We ran transition-state theory on RPBE on a single Pd adatom at an A step (with a square microfacet) of Co(0001) (remark: the same calculation in r2SCAN+rVV10 missed its lab check on barriers) and found that its rate constant k(25 °C) per path for descent of the step by hopping is 660 s⁻¹, its rate constant k(100 °C) per path for descent of the step by hopping is 52000 s⁻¹, its rate constant k(250 °C) per path for descent of the step by hopping is 7.7e+06 s⁻¹ and its rate constant k(400 °C) per path for descent of the step by hopping is 1.2e+08 s⁻¹.
When a single Bi adatom at a close-packed step on vicinal Au(100) is calculated with transition-state theory on PBEsol with r2SCAN+rVV10's prefactor (remark: the same calculation in r2SCAN+rVV10 missed its lab check on barriers), the rate constant k(25 °C) per path for descent of the step by hopping is 6.8e-08 s⁻¹, the rate constant k(100 °C) per path for descent of the step by hopping is 0.00054 s⁻¹, the rate constant k(250 °C) per path for descent of the step by hopping is 15 s⁻¹ and the rate constant k(400 °C) per path for descent of the step by hopping is 4400 s⁻¹.
When a single Ta adatom at a close-packed step on vicinal Pt(100) is calculated with transition-state theory on r2SCAN+rVV10 (remark: this method missed its lab check on barriers; the adatom is metastable, as it's lower once it enters or rearranges the surface; the program warned about an electronic state), the rate constant k(25 °C) per path for descent of the step by hopping is 6.2e-28 s⁻¹, the rate constant k(100 °C) per path for descent of the step by hopping is 5.9e-20 s⁻¹, the rate constant k(250 °C) per path for descent of the step by hopping is 7.2e-11 s⁻¹ and the rate constant k(400 °C) per path for descent of the step by hopping is 7.9e-06 s⁻¹.
When a single Al adatom at a B step (with a triangular microfacet) of Hf(0001) is calculated with transition-state theory on RPBE with PBEsol's prefactor (remark: the same calculation in r2SCAN+rVV10 missed its lab check on barriers; the program warned about an electronic state), the rate constant k(25 °C) per path for descent of the step by hopping is 0.0010 s⁻¹, the rate constant k(100 °C) per path for descent of the step by hopping is 1.4 s⁻¹, the rate constant k(250 °C) per path for descent of the step by hopping is 5300 s⁻¹ and the rate constant k(400 °C) per path for descent of the step by hopping is 500000 s⁻¹.